Computed values

* bare (111)-oriented rhodium surface, surface Rh atom (bonded to 9 Rh, and to N of the adsorbate; 0.1 Å above the adsorbate-free surface's top heavy atom; one of 3 alike) beside intact adsorbed N2O, coverage 1.01 per nm²: r²SCAN+rVV10 (remark: at best metastable, as a reacted form is lower) length of the shortest rhodium–rhodium bond 2.66 Å, largest bonded Rh–Rh distance 2.77 Å, surface–adsorbate Rh–N bond length 2.03 Å